Simulation summary

With r2SCAN+rVV10 shifted to the HSE06 gap, we obtain for Ca5TeSe4 in I4/m a n(0) of 2.29, a high-frequency dielectric constant ε∞ of 5.23, a refractive index at a wavelength of 589 nm of 2.41, a long-wavelength birefringence of 0.000, an optical anisotropy Δn (589 nm) of 0.000 and a V-number of 14.

With r²SCAN, we obtain for KTlF4 in P31 a modulus of rigidity (G) of 21.5 GPa, an elastic modulus (E) of 57.2 GPa, a lateral contraction ratio ν of 0.33, a theoretical density of 5.54 g/cm3, a K of 55.2 GPa and a universal anisotropy index (5G_V/GR + KV/KR − 6) of 0.20. Experiment gives it a density of 5.65 g/cm³ (measured density).

Calculations on monoclinic F4KSc in C2/m with r2SCAN + spin-orbit coupling yield a spin splitting ΔEVB of 0.00 meV, a valence-band linear Rashba/Dresselhaus spin-splitting coefficient of 0.00 eV Å, a spin splitting ΔCB of 0.00 meV and a CB spin-splitting coefficient α of 0.00 eV Å.

With r²SCAN, we obtain for MoMn4SiC in Cmc21 an average volume per atom of 11.6 Å3/atom.